Calculated properties

1. surface-fluorinated β-Ga2O3(010), 11.6 F nm⁻², ligand transfer F* + CH3OH → OCH3* + HF, which hands OCH3 to a top Ga atom (originally bonded to 3 F and 2 O), lateral cell area of 1.37 nm²: ωB97M-V//r²SCAN+rVV10 (remark: r2SCAN+rVV10 missed its lab check on barriers; the surface is metastable, as it has a lower form) intrinsic activation energy (relative to the adsorbed reactant) 1.16 eV, transition-state energy relative to the separated reactants -0.61 eV, activation energy of the reverse reaction, measured from the adsorbed products 0.75 eV, overall energy barrier, desorption included (largest energy rise from any state to any later state) 1.55 eV
2. gaseous W(C2H4)(CO)5, name: pentacarbonyl(ethylene)tungsten: G0W0@ωB97X-D3(BJ)//ωB97X-D3(BJ) (remark: not checked against measurements) ionisation energy of occupied level 7, counted from the highest, degenerate levels grouped 14.5 eV, ionisation energy of occupied level 8, counted from the highest, degenerate levels grouped 15.1 eV, ionisation energy of occupied level 9, counted from the highest, degenerate levels grouped 15.4 eV, ionisation energy of occupied level 10, counted from the highest, degenerate levels grouped 15.7 eV, ionisation energy of occupied level 11, counted from the highest, degenerate levels grouped 16.0 eV, ionisation energy of occupied level 12, counted from the highest, degenerate levels grouped 16.5 eV
3. Ru(0001), with a full layer of H in fcc hollows, N atom (in C16H40N4Ta, which has no bond to the surface; bonded to C and Ta) of reacted Ta(NtBu)(NEt2)3 (turned into C16H40N4Ta (with H from the slab, with no bond to the surface)), coverage 0.63 per nm²: PBEsol ΔSCF on r²SCAN+rVV10 geometries (remark: not checked against measurements; other products may be lower; the hole is probably overscreened in this small cell; a charge-transfer final state, so the main line may lie higher) core-level N 1s binding-energy shift (relative to N bonded to C and Ta in gaseous Ta(NtBu)(NEt2)3, after adding the adsorbate-free surface's work function) 1.32 eV
4. cubic GaAs (space group F-43m), Mn on Ga's site at the As core of the perfect 60° dislocation, Burgers vector 1/2⟨110⟩, line along ⟨110⟩, glide plane (111), core structure: glide set, with a 5/7 ring and a single period, one defect per 16.0 Å of line: HSE06 on r²SCAN geometries (remark: not checked against measurements; includes the potential of a charged line, which depends on the cell) Fermi level above the bulk VBM at which the defect at the core changes between charge states +2 and -1 0.36 eV
5. Ni/Si-terminated NiSi(111) precovered with 1.9 (EtCp) per nm², with SiH3SiH2SiH2 adsorbed, simulation cell of 1.54 nm² in the surface plane: rev-vdW-DF2 Bader net charge Q_ads -0.10 e, change in surface work function after adsorption 0.21 eV, largest harmonic frequency of the adsorbed species 2149 cm^-1
6. reaction intermediate of Rh(CH2CHCH2)(CO)2 + SiCl(CH3)3 → RhCl(CO)2 + Si(CH2CHCH2)(CH3)3 (ligand exchange, gas phase), on the singlet surface, with no reacting bonds present except the existing Rh–C and the new Rh–Cl: PBE0-D3(BJ)//ωB97X-D3(BJ) (remark: not checked against measurements) H − H(separated reactants) at 298 K 51.2 kJ mol⁻¹
7. aqueous-phase oxidative attack of Br2 on the Ge–Ge bond of a Ge(GeH3)(OH)2-GeH3 cluster representing germanium, +3 explicit H2O, 1 M etchant, 1-step oxidation: ωB97M-V/SMD//B3LYP-D4 (remark: this method missed its lab check) free energy of the pre-reaction complex with respect to the isolated reactants at 25 °C 27.9 kJ mol⁻¹, Gibbs energy barrier ΔG‡ from separated reactants, Ge-Ge and Br-Br rupture with 2 Ge-Br bonds formed, 25 °C 84.1 kJ mol⁻¹, ΔG_PC relative to isolated reactants (T = 25 °C) -228.5 kJ mol⁻¹
8. α-cristobalite SiO2(101) with 4.9 single silanols per nm², gain peak (mostly the antisymmetric C-H stretch of CH3 bonded to N; the lower in wavenumber of 2 such) in the infrared difference spectrum (after less before, reacting groups only, field normal to the surface, 20 cm-1 line width) of the step Al-O-H* + Hf(NMe2)4 → Al-O-Hf(NMe2)3* + HNMe2 (earlier: AlMe3 monomer binds at O-H and loses Me as CH4, then H2O replaces the grafted group's Me with OH, releasing CH4 (twice)), 1.6 nm² cell: r²SCAN+rVV10 (remark: such values missed their lab check in r2SCAN+rVV10; the product may have lower forms) harm. freq. 3001 cm^-1